Simulation summary

1. alpha-quartz SiO2 (P3221), Hf on Si's site next to a vacancy of O, net spin 0 μB at charge 0 and 1 μB at charge -1: DD-r²SCAN (remark: the same atoms are lower as another defect; such values missed their lab check) vertical photoluminescence energy for electron capture at charge 0 0.71 eV, vertical photoionization energy for electron emission from charge state -1 2.89 eV, vertical optical emission energy, defect to valence band, charge -1 before capture 7.69 eV, vertical photoionisation energy for hole release from charge state 0 9.87 eV